Simulation summary

DFT (r2SCAN) run on ScSbRu₂O₆ (C2/m) finished: average nearest-neighbor distance at the 6-coordinate Sb site = 2.523 angstrom